First-principles data

When a substitutional Cu impurity at the B site in boron nitride (BN) (F4̄3m) (q = -2) is calculated with HSE06 (remark: from a small supercell, whose images affect the defect strongly), the Cu-N bond length (4 nearest N atoms) is 1.82 Å and the stretching force constant between copper and each of its 4 nearest nitrogen atoms is 17.3 eV/Å².